We ran DFT-PBEsol on ScMnGe(001) (I4/mmm) (film thickness 20.1 Å) and found that its surface energy is 0.96 J/m2.

When Ti$_{6}$ZnSn (Pm$\bar{3}$) is calculated with DFT-r2SCAN, the cell parameter a is 5.145 angstrom.

We ran PBEsol+D3(BJ)+U+SOC on a N dopant on an O site in GdSnO (P4/nmm) (1 out of 8) and found that its N(E) within ~0.4 eV of E$_{F}$ is 0.278 states/eV per atom, its total spin moment m$_{s}$ of the cell is 55.66 μB, its largest on-site spin moment is 6.817 μB and its largest absolute orbital contribution to an atom's magnetic moment is 0.008 μB.

When In substituting for Nb in fergusonite LaNbO4 (C2/c) (1 in 4) is calculated with DFT-PBEsol, the total spin moment m$_{s}$ of the cell is 2 μB and the largest on-site spin moment is 0.424 μB.